Simulation summary

compound, symmetry, system, functional, net magnetic moment [μB/atom]
VLiNBr, P-6m2, at the lattice parameters of LiVNCl, PBE+D3(BJ), 0.1
Zn₃CuO₄, Imm2, -, GGA-PBEsol, 0.1